{"formula": "Pt4Se10Sn", "sg": "C2/m, no. 12", "case": "2D sheet, thickness 1 layer", "xc": "PBE+D3(BJ)", "calculated VBM–CBM gap [eV]": 0.98}